Simulation summary

With DFT (r2SCAN), we obtain for CuGa7Gd8O24 (space group P2_1/c) a modulus of rigidity (G) of 89 GPa and a Young's modulus of 232 GPa.